Simulation summary

Formula & Space group & Case & Functional & Remark & Result \\
\hline
gaseous C5Me5H & - & name: pentamethylcyclopentadiene & G0W0@ωB97X-D3(BJ)//ωB97X-D3(BJ) & - & vertical ionization energy from occupied level 1 (counted from the HOMO, degenerate levels as one) 7.5 eV; vertical ionization energy from occupied level 2 (counted from the HOMO, degenerate levels as one) 9.8 eV; vertical ionization energy from occupied level 3 (counted from the HOMO, degenerate levels as one) 11.1 eV; vertical ionization energy from occupied level 4 (counted from the HOMO, degenerate levels as one) 11.4 eV; vertical ionization energy from occupied level 5 (counted from the HOMO, degenerate levels as one) 12.7 eV; vertical ionization energy from occupied level 6 (counted from the HOMO, degenerate levels as one) 12.9 eV \\
aluminum nitride & - & Sb atom occupying a N lattice site (Sb_N), charge -1, spin 1/2, about Cs symmetry, nucleus: Al with 4 N at 1.86 to 1.90 Å, 4.92 Å from the atom with the most spin, mean of 2 alike & DFT-HSE06 & the sign means little, as η is near 1 & ²⁷Al quadrupolar coupling constant -2.41 MHz; asymmetry parameter η 0.99 \\
Si DB (back bonds: 2 Ge, 1 O) near the HfO2/SiO2/Si0.75Ge0.25(001) interface (Si0.75Ge0.25 pseudomorphic to Si) & - & 0.4 Å into the Si0.75Ge0.25 from interface 4, the lower (001) face of Si0.75Ge0.25 against SiO2, total charge 0, reaction: Si• + HF → Si-F + H & DFT-HSE06 & one path at one site in one model; the released atom ends up bonded, not free; an end point may not be fully relaxed; more than one step, with one saddle converged; not checked against measurements & activation energy of the reverse reaction 2.65 eV \\
the reaction Sc(Me-amd)Cp2(g) + 3 AlH3(N(CH3)3)(g) → Al3Sc(s) + 30/11 CpH(g) + 24/11 N(CH3)3(g) + 31/11 HCN(g) + 89/11 H2(g) & - & Me-amd: N,N'-dimethylacetamidinate & ωB97M(2) with measured sublimation enthalpies and rev-vdW-DF2's formation energy of the solid & the same calculation in ωB97M-V missed its lab check & change in enthalpy on reaction, ΔH, at 298 K 8.17 eV \\
antipolar orthorhombic (Pbca) Hf0.5Zr0.5O2 with Ca on 3.12% of the cation sites and Ta on 6.25% of the cation sites & - & stress-free, one quasi-random Zr15Hf14Ta2CaO64 cell & HSE06 on r2SCAN+rVV10 geometries & not checked against measurements & highest occupied state relative to that of the ferroelectric Pca2_1 phase (anion alignment) -0.07 eV; conduction band minimum relative to that of the polar Pca21 phase (aligned at the anions) -0.06 eV \\
ordered Hf0.5Zr0.5O2 & #7 & F atom occupying an O lattice site next to a W atom occupying a Hf lattice site (F_O–W_Hf), polar orthorhombic phase, Hf and Zr in alternate (001) planes, charge 0, spin 3/2, on the O site with 2 Hf and 1 Zr at a mean 2.11 Å, about C1 symmetry, nucleus: Zr with 7 O at 2.04 to 2.29 Å, 3.42 Å from the atom with the most spin & DFT-HSE06 & hardly checked against measurements for such a metal; the isotropic part is numerically unsure by about 3 MHz; the isotropic part lacks core polarization & A(⁹¹Zr) principal value (smallest in magnitude) -4.38 MHz; intermediate-magnitude principal value of the ⁹¹Zr hyperfine tensor -4.93 MHz; A(⁹¹Zr) principal value (largest in magnitude) -5.59 MHz \\
clean TiN(100) surface & - & C atom (in C2H5; bonded to 3 H and C; one of 2 alike) of the adsorbed product of the step ZnEt* → Zn* + Et* (earlier: ZnEt2 dissociates at its bond to Et), coverage 0.86 per nm² & r2SCAN ΔSCF on r2SCAN+rVV10 geometries & its lab check passed, but had no case like this; the product may have lower forms & BE(C 1s) relative to the Fermi edge with single-line experimental calibration 285.06 eV \\
(101)-oriented alpha-cristobalite SiO2 with 4.9 Q3 Si-OH surface sites per nm² & - & band of the bend of CH bonded to two C and Ru (the 2nd highest in wavenumber of 6 such; one mode per cell) at the reacting site after the step O-H* + RuCpEt(CO)2 → O-Ru(C5H5)(CO)2* + C2H6, 1.6 nm² cell & DFT-PBEsol & such values missed their lab check in r2SCAN+rVV10; the product may have lower forms & harmonic frequency 1225 cm-1 \\
the reaction NH3* → NH2* + H* on Al/Co-terminated CoAl(110) precovered with 6.6 Al(CH3) per nm² & - & 0.91 nm² cell & harmonic transition-state theory on optB88-vdW//rev-vdW-DF2 & the same calculation in rev-vdW-DF2 missed its lab check on clean surfaces' barriers; the layer rearranges into a higher form than its reference, and a lower one may exist & log10(kf/s⁻¹) at 200 °C 0.9; log10(kf/s⁻¹) at 300 °C 3.0; log10(kf/s⁻¹) at 400 °C 4.4; log10 of the site-normalized backward rate constant in s⁻¹ at unit coverages, 300 °C 2.8; log10 of the reactive sticking coefficient at 300 °C, neglecting site blocking by the layer -10.2 \\
amorphous InGaZnO4 with 6.9 OH per nm² & - & band of the rock of CH3 bonded to C (mixed with the rock of CH2 bonded to C and N; the higher in wavenumber of 2 such; one mode per cell) at the reacting site before the step O-SiH2(NEt2)* + H2O → O-SiH2(OH)* + HNEt2 (earlier: SiH2(NEt2)2 binds at O-H and loses NEt2 as HNEt2), 1.2 nm² cell & r2SCAN+rVV10 & such values missed their lab check in r2SCAN+rVV10; one small patch, and a learned potential made the glass & harmonic frequency 1131 cm-1 \\
the aqueous cleavage of the Si-O bond of Si(OH)3-OSiF3 (a cluster model of SiO2) by H3PO4 & - & 3 further explicit waters, etchant at 1 mol/L, associative path & r2SCAN-D4/SMD//B3LYP-D4 & this method missed its lab check & ΔG of the adduct intermediate with respect to the separate reactants at 25 °C 20.5 kJ mol⁻¹ \\
clean InP(110) surface & - & surface In atom (bonded to 3 P, and to I of the adsorbate; 0.2 Å below the adsorbate-free surface's top heavy atom; one of 2 alike) beside reacted SiH2I2 (split into H2ISi (on In and P) and I (on In)), coverage 0.68 per nm² & PBEsol ΔSCF on r2SCAN+rVV10 geometries & its lab check passed, but had no case like this; other products may be lower & In 3d5/2 core-level shift with respect to the substrate line 0.13 eV \\
amorphous In-Ga-Zn oxide (In:Ga:Zn = 5:1:6) & - & Zn atom (bonded to 4 O at 1.92 to 2.03 Å) (the lower in coupling of 2 such), defect-free, quenched sample 6 & r2SCAN with semicore states & such values missed their lab check; a learned potential made the glass & ⁶⁷Zn NQCC (C_Q) -19.7 MHz \\
intermediate in the aqueous cleavage of the Sn-O bond of Sn(OH)3-OIn(OH)2(H2O) (a cluster model of an oxide of In, Ga, Zn or Sn, such as IGZO or ITO) by HCl & - & 3 further explicit waters, etchant at 1 mol/L, its parts already together, a path on which the metal first binds the new group; at this point: with the bond whole and a new group other than water on the metal & ωB97M-V/SMD//B3LYP-D4 & - & WBI(Sn–O_leaving) 0.38; WBI of the newly formed Sn–Cl bond 0.54 \\
hydroxyl-covered (0001) face of alpha-Al2O3 with 15.3 bridged OH groups/nm² & - & band of the bend of CH bonded to two C and Ru (mixed with the C-C stretch of CH bonded to two C and Ru; the 3rd highest in wavenumber of 5 such; 3 modes per cell) at the reacting site after the step O-H* + Ru(EtCp)2 → O-Ru(EtCp)* + EtCpH, 1.4 nm² cell & DFT-PBEsol & such values missed their lab check in r2SCAN+rVV10; the product may have lower forms & intensity-weighted harmonic frequency ΣI_iω_i/ΣI_i 999 cm-1 \\
β-Si3N4 (0001) surface without adsorbates & - & B atom (bonded to 4 H and B; 2.9 Å above the adsorbate-free surface's top heavy atom) of intact adsorbed B2H6, coverage 0.67 per nm² & r2SCAN ΔSCF on r2SCAN+rVV10 geometries & its lab check passed, but had no case like this; the surface is metastable, as it has a lower form; at best metastable, as a reacted form is lower & B 1s core ionization energy (relative to the vacuum level of the surface with no adsorbate, calibrated using one experimental peak) 196.07 eV \\
Ir & Fm-3m & solute Al on the (111) surface, unreconstructed, with the B step (close-packed, with a triangular microfacet), on the vicinal (332) surface with terraces 12.5 Å wide, one Al per 8.1 Å of step & r2SCAN+rVV10 on rescaled PBEsol geometries & this method missed its lab check & step binding energy (most stable step site vs. most stable terrace site, positive if the step is favored) 0.49 eV; change in step formation energy per unit length when Al moves from a terrace site to a step site -60 meV/Å; log₁₀(θ_step/θ_terrace) for the most favorable step and terrace sites in the dilute Boltzmann limit at 25 °C 8.3; log₁₀(θ_step/θ_terrace) for the most favorable step and terrace sites in the dilute Boltzmann limit at 200 °C 5.2; log₁₀(θ_step/θ_terrace) for the most favorable step and terrace sites in the dilute Boltzmann limit at 400 °C 3.7 \\
OH-functionalized amorphous Ta2O5 at 4.7 OH/nm² & - & etch step *Ta + *OH + HF(g) + NH3(g) → *Ta-F + H2O(g) + NH3(g) (HF turning OH into H2O, with NH3 as the proton's relay), at a site with one Ta that starts bonded to O at 1.88, O at 1.89, O at 1.90, O at 1.91 and O at 2.05 Å, 1.27 nm² cell & r2SCAN+rVV10 & one patch of a glass that a learned potential made; the surface is metastable, as it has a lower form & Δμ⊥ per cell (outward positive, post-step minus pre-step surface, any gas product gone) -0.30 e Å \\
Cl diffusion along the coincidence interface between Cu (111) and the (0001) face of β-Si3N4 & - & matched at 9:1 surface cells, rotated by 0°, Si3N4 strained by -0.3% and -0.3% & DFT-PBEsol & the same calculation in r2SCAN missed its lab check; an idealized interface & segregation energy relative to the most stable site in bulk Cu (negative = favourable) -1.40 eV \\
GaAs & F-43m & ordered alloy with Bi on 1 of 8 As sites, neutral Ga8As7Bi cell of symmetry F-43m, in shear on (111) along [11-2], other stresses relaxed & DFT-r2SCAN & on a k-mesh that may miss the band edges & theoretical energy gap between the highest occupied and lowest unoccupied states at 0% shear strain (vanishing if the guest species supplies carriers) 0.18 eV; theoretical energy gap between the highest occupied and lowest unoccupied states at 1.4% shear strain (vanishing if the guest species supplies carriers) 0.13 eV; theoretical energy gap between the highest occupied and lowest unoccupied states at 3.5% shear strain (vanishing if the guest species supplies carriers) 0.07 eV; theoretical energy gap between the highest occupied and lowest unoccupied states at 7% shear strain (vanishing if the guest species supplies carriers) 0.13 eV; theoretical energy gap between the highest occupied and lowest unoccupied states at 10.5% shear strain (vanishing if the guest species supplies carriers) 0.23 eV; theoretical energy gap between the highest occupied and lowest unoccupied states at 14% shear strain (vanishing if the guest species supplies carriers) 0.19 eV \\
diamond cubic Si & Fd-3m & Bi on Si's site next to C on Si's site, in its lowest form at each charge & DFT-HSE06 & - & Fermi level above EV at which the stable charge state changes between +1 and 0, for a hydrostatic volume change of -1.5% 0.779 eV; Fermi level above EV at which the stable charge state changes between +1 and 0, for a hydrostatic volume change of +1.5% 0.756 eV; Ev-referenced +1/0 charge-state transition energy at -2% biaxial strain in the (001) plane, most favourable orientation 0.676 eV; Ev-referenced +1/0 charge-state transition energy at +2% biaxial strain in the (001) plane, most favourable orientation 0.566 eV; defect level E(+1/0) − Ev in the most stable orientation, uniaxially stressed along [110] to -1% strain 0.667 eV; defect level E(+1/0) − Ev in the most stable orientation, uniaxially stressed along [110] to +1% strain 0.689 eV \\
purple plague & #225 & Hf atom occupying an Au lattice site (Hf_Au) & RPBE on r2SCAN geometries & not checked against measurements & solution energy of Hf relative to bulk Hf and bulk Au 3.52 eV \\
gas-phase conversion of NiCl2 to Ni(SiHCl2)Cl via silylation by SiH2Cl2 with release of HCl & - & - & ωB97X-D3(BJ) & an atom bridges the metal and another atom in the product & ΔS of reaction at 1 bar and 298 K -6.7 J/(mol K); change in zero-point energy on reaction -4.8 kJ mol⁻¹ \\
reaction ScCp2Cl(g) + 5/2 Si2Cl6(g) → ScSi(s) + 4 SiCl4(g) + 5 C2H2(g) & - & - & CCSD(T) with measured sublimation enthalpies and rev-vdW-DF2's formation energy of the solid & - & change in enthalpy on reaction, ΔH, at 298 K 10.71 eV \\
gas-phase reaction [Cu(iPr-amd)]2 → 2 Cu(iPr-amd) & - & iPr-amd: N,N'-diisopropylacetamidinato & a collision-limit estimate on PBE0-D3(BJ) & not checked against measurements; the functionals disagree widely & upper-bound log10 k(p→∞) at 200 °C, with k in s⁻¹ -23.5; upper-bound log10 k(p→∞) at 300 °C, with k in s⁻¹ -15.7; upper-bound log10 k(p→∞) at 400 °C, with k in s⁻¹ -10.2 \\
an O vacancy near the interface of amorphous HfO2 on monolayer WSe2 & - & 3.2 Å into the amorphous HfO2 from interface 1, at a site bonded to 3 Hf & TASK & one site in one model; one charge is only metastable; the defect moves or rebonds away from this site; the same calculation in HSE06 missed its lab check & CTL (+1/0) referenced to the VBM of single-layer WSe2 1.97 eV \\
reaction Ni(cyclo[C(CHCH3)CHCHCHCH])(EtCp)* → Ni(EtCp)* + cyclo[C(CHCH3)CHCHCHCH]* on Al-terminated NiAl(100) & - & - & harmonic transition-state theory on rev-vdW-DF2 & this method missed its lab check on barriers; a bond is so stretched that an adsorbate may be little more than its pieces & log10(kf/s⁻¹) at 200 °C 5.0; log10(kf/s⁻¹) at 300 °C 6.2; log10(kf/s⁻¹) at 400 °C 7.1 \\
N2O on bare La2O3(0001) in its hexagonal polymorph & - & coverage 0.83 per nm², intact & r2SCAN+rVV10 & - & sum of the net atomic Bader charges over the adsorbate -0.02 e; VL shift upon adsorption -0.10 eV \\
amorphous In-Ga-Zn oxide (In:Ga:Zn = 4:2:3) & - & In atom (neighbours O at 2.11, 2.13, 2.19 and 2.23 Å; nearest metal Ga at 3.12 Å; 2.22 Å from the defect) with the most spin in its sphere at an O vacancy with one H 3.1 Å away (charge 0; as H on metal; the missing O was bonded to 1 In, 1 Ga and 2 Zn; the metals nearest to the vacant site are Zn at 1.9 Å, In at 2.2 Å, In at 2.4 Å, Ga at 2.7 Å and Ga at 3.4 Å) & HSE06 on r2SCAN geometries & a learned potential made the glass; it may ionize in a larger cell; this form is never the stable one in HSE06 & s-like net spin within the atom's PAW radius 0.123 electrons; p spin population ρp inside the atom's PAW sphere 0.060 electrons; net spin of d character in the atom's projector augmented-wave sphere 0.008 electrons \\
NiSi(010) (clean surface, Pnma indexing, b = shortest axis) & - & Co atom (bonded to 3 C, and to 2 Si and 2 Ni of the surface) of intact adsorbed CoCp(CO)2, coverage 0.89 per nm² & r2SCAN+rVV10 & the thin slab distorts; the surface is metastable, as it has a lower form; partly dissociated, with a bond stretched by over 18% & height relative to the topmost heavy atom of the surface before adsorption 1.3 Å \\
osmium monosilicide & #221 & freestanding 1.25 nm (110) film, 6 atomic layers & RPBE on rescaled r2SCAN geometries & - & DOS at EF 0.408 states/(eV atom) \\
pristine RuAl(110) & - & ordered monolayer of the phosphonic acid C6H6F9O3P (R-PO(OH)2 → RPO3H* + ½ H2, R = 1H,1H,2H,2H-perfluorohexyl), 3.19 molecules per nm², 2 per cell & rev-vdW-DF2 & not checked against measurements; r2SCAN+rVV10's magnetism here may be an artefact & energy change per molecule on reaction of the gas with the uncoated surface (negative if energy is released) -2.33 eV; grafting energy per unit area from the vapour onto the ungrafted surface (negative = favourable) -7.4 eV/nm²; bare-substrate work function 4.96 eV \\